{"compound": "F⁻-facilitated Si–Si hydrolysis step in aqueous silicon etching (cluster model Si(SiH3)F2-SiH3)", "system": "3 additional explicit water molecules, 1 M etchant, associative mechanism", "method": "ωB97M-V/C-PCM//B3LYP-D4", "remark": "this method missed its lab check; in ωB97M-V/SMD it lies below a neighboring minimum, so is no barrier from that side", "G(TS3, H transfer) − G(isolated reactants) at 25 °C [kJ mol⁻¹]": 30.7}
{"compound": "gas-phase reaction ZnHEt → ZnH2 + C2H4", "method": "PBE0-D3(BJ)", "remark": "not checked against measurements", "enthalpy of activation, ΔH‡, at T = 298 K for one step [kJ mol⁻¹]": 181.2, "Δ‡S (one step, 298 K, 1 bar) [J/(mol K)]": -10}
{"compound": "a-InGaZnO (In:Ga:Zn = 1:3:6)", "system": "Zn atom (bonded to 4 O; 3.70 Å from the defect) at an O vacancy holding two H (charge +2; as one H on metal and a hydroxyl; the missing O was bonded to 1 Ga and 3 Zn; nearest metals Ga at 1.7 Å, Zn at 2.0 Å, Zn at 2.1 Å, Zn at 2.4 Å and Ga at 3.3 Å)", "method": "LAK on r²SCAN geometries", "remark": "such values missed their lab check; a learned potential made the glass; includes a lasting rearrangement of the glass", "⁶⁷Zn quadrupole coupling constant (C_Q) [MHz]": -18.6}
{"compound": "aqueous [Ru(C4H3O4)(OH)(H2O)4]⁺", "system": "octahedral, doublet, ligand bound by 1 carboxyl O, protonated at carboxyl O; ligand, in any protonation state: maleate", "method": "ωB97M-V/SMD//B3LYP-D4 with no outer waters", "Ru-O(carboxyl) bond order (Wiberg)": 0.44, "Ru-OH bond order (Wiberg)": 0.77, "lowest Ru–OH2 Wiberg bond index": 0.27, "largest Ru–water Wiberg bond order": 0.34}
{"compound": "Al(NMe2)3 adsorbed on bare Mo(110)", "system": "coverage 0.89 per nm², intact", "method": "r²SCAN+rVV10", "change in surface work function due to the adsorbate [eV]": -1.58}
{"compound": "Cu2O(100) with 5.6 bridging OH per nm² (a model of copper's native oxide), carrying the product of O-H* + RuO4 → O-RuO3(OH)*", "system": "reaction RuO3(OH)* + H2 → RuHO2(OH)2*, surface cell area 1.43 nm²", "method": "r²SCAN+rVV10", "remark": "the precursor's own reaction is doubtful", "H–O separation at the saddle point for the bond that forms [angstrom]": 1.32, "Ru–H separation at the saddle point for the bond that forms [angstrom]": 1.89, "H-H distance at the transition state, for a bond that the reaction breaks [angstrom]": 0.98, "lower bound on the imaginary frequency of the transition state [cm⁻¹]": 1467}
{"compound": "gas-phase reaction MoO2Cl2(PH3) → MoO2Cl2 + PH3", "method": "ωB97M(2)//PBE0-D3(BJ)", "remark": "this method missed its lab check", "bond dissociation energy at 298 K (as an enthalpy) [kJ mol⁻¹]": 22.4}
{"compound": "hydrogenated amorphous silicon carbonitride (SiCN:H) with 39% H (modelled as Si36N22C28H54)", "system": "reaction Si-N + NH3 → Si-NH2 + H-N of one molecule with one Si-N bond, at one 1.72 Å bond picked as typical, with the attacked Si bonded to 3 N and 1 C, and the leaving N to 1 H and 2 Si at angles of 118° and 128° to the bond", "method": "r²SCAN+rVV10", "remark": "barely checked against measurements; the glass is a bond-switching model; other bonds change too; probably about 0.2 eV too low, to judge by coupled cluster on molecules; the highest of 2 saddles", "energy of the activated complex relative to the free gas and the bare glass [eV]": 2.94, "E_act with respect to the molecule's most favorable state next to the bond [eV]": 2.65}